Within rev-vdW-DF2, Pt(111) with subsurface interstitial B (B coverage of 2.1 atoms/nm², most favorable site at most 2.15 Å beneath the surface) is found to have a Δz of B from the topmost clean-surface atoms (positive outward) of -0.93 Å, a B–Pt nearest-neighbour distance of 2.08 Å and a partial charge on B from Bader analysis of 0.64 e.
B in place of one N atom 0.8 Å below the N-terminated ε-TaN(10-11) surface was studied in rev-vdW-DF2, where its Δz of B from the topmost clean-surface atoms (positive outward) equals -0.53 Å, its off-center displacement of B equals 0.36 Å, its B–Ta nearest-neighbour distance equals 2.17 Å, its partial charge on B from Bader analysis equals -1.23 e and its largest atomic displacement in the host lattice equals 0.18 Å.
Within rev-vdW-DF2, B in place of one Al atom 2.1 Å below the Al/Ni-terminated NiAl(110) surface is found to have a Δz of B from the topmost clean-surface atoms (positive outward) of -2.19 Å, an off-center displacement of B of 0.06 Å, a B–Ni nearest-neighbour distance of 2.13 Å, a partial charge on B from Bader analysis of -0.15 e and a largest atomic displacement in the host lattice of 0.33 Å.
B in place of one Sc atom 2.6 Å below the Al/Sc-terminated Al3Sc(111) surface (B relaxes off the site) was studied in rev-vdW-DF2, where its Δz of B from the topmost clean-surface atoms (positive outward) equals -1.31 Å, its off-center displacement of B equals 1.83 Å, its B–Al nearest-neighbour distance equals 2.18 Å, its B–Sc nearest-neighbour distance equals 2.36 Å, its partial charge on B from Bader analysis equals -2.83 e and its largest atomic displacement in the host lattice equals 1.11 Å.
a single B-for-Si substitution 0.6 Å under the mixed Co–Si termination of CoSi(100) was studied in rev-vdW-DF2, where its Δz of B from the topmost clean-surface atoms (positive outward) equals -1.06 Å, its off-center displacement of B equals 0.47 Å, its B–Co nearest-neighbour distance equals 2.06 Å, its B–Si nearest-neighbour distance equals 2.42 Å, its partial charge on B from Bader analysis equals -0.21 e and its largest atomic displacement in the host lattice equals 0.16 Å.
the B_Ta defect 4.6 Å below the Ta(110) surface was studied in rev-vdW-DF2, where its Δz of B from the topmost clean-surface atoms (positive outward) equals -4.31 Å, its off-center displacement of B equals 0.54 Å, its B–Ta nearest-neighbour distance equals 2.49 Å, its partial charge on B from Bader analysis equals -1.07 e and its largest atomic displacement in the host lattice equals 0.19 Å.
Within rev-vdW-DF2, B in place of one Si atom in the top plane of the Si-terminated hexagonal MoSi2(10-11) surface (B does not stay on-site when relaxed) (remark: metastable, as a structure with a displaced host atom lies lower) is found to have a Δz of B from the topmost clean-surface atoms (positive outward) of -0.23 Å, an off-center displacement of B of 1.21 Å, a B–Si nearest-neighbour distance of 1.99 Å, a B–Mo nearest-neighbour distance of 2.10 Å, a partial charge on B from Bader analysis of -0.99 e and a largest atomic displacement in the host lattice of 0.25 Å.
Within rev-vdW-DF2, B in place of one W atom 4.6 Å below the W(100) surface (B relaxes off the site) is found to have a Δz of B from the topmost clean-surface atoms (positive outward) of -3.78 Å, an off-center displacement of B of 0.87 Å, a B–W nearest-neighbour distance of 2.29 Å, a partial charge on B from Bader analysis of -0.69 e and a largest atomic displacement in the host lattice of 0.11 Å.
Within rev-vdW-DF2, a single B-for-Si substitution 1.9 Å under the mixed Co–Si termination of CoSi₂(110) is found to have a Δz of B from the topmost clean-surface atoms (positive outward) of -2.50 Å, an off-center displacement of B of 0.73 Å, a B–Co nearest-neighbour distance of 1.96 Å, a B–Si nearest-neighbour distance of 2.37 Å, a partial charge on B from Bader analysis of -0.17 e and a largest atomic displacement in the host lattice of 1.06 Å.
Within rev-vdW-DF2, one B atom filling a single Ta vacancy 4.2 Å beneath the Si-terminated (101̄2) facet of TaSi₂ (B does not stay on-site when relaxed) (remark: metastable, as the impurity lies lower away from the site) is found to have a Δz of B from the topmost clean-surface atoms (positive outward) of -3.73 Å, an off-center displacement of B of 1.27 Å, a B–Si nearest-neighbour distance of 2.00 Å, a B–Ta nearest-neighbour distance of 2.39 Å, a partial charge on B from Bader analysis of -0.95 e and a largest atomic displacement in the host lattice of 0.42 Å.
substitutional B on one Al site 4.7 Å below the Al-terminated θ-CuAl₂(001) surface (B does not stay on-site when relaxed) was studied in rev-vdW-DF2 (remark: run without spin, though it may be magnetic), where its Δz of B from the topmost clean-surface atoms (positive outward) equals -4.66 Å, its off-center displacement of B equals 1.24 Å, its B–Al nearest-neighbour distance equals 2.20 Å, its B–Cu nearest-neighbour distance equals 2.41 Å, its partial charge on B from Bader analysis equals -1.86 e and its largest atomic displacement in the host lattice equals 0.11 Å.
Within rev-vdW-DF2, a single B-for-Co substitution 4.1 Å under the mixed Al–Co termination of CoAl(110) (remark: run without spin, though it may be magnetic) is found to have a Δz of B from the topmost clean-surface atoms (positive outward) of -3.69 Å, an off-center displacement of B of 0.58 Å, a B–Al nearest-neighbour distance of 2.16 Å, a B–Co nearest-neighbour distance of 2.42 Å, a partial charge on B from Bader analysis of -1.48 e and a largest atomic displacement in the host lattice of 0.26 Å.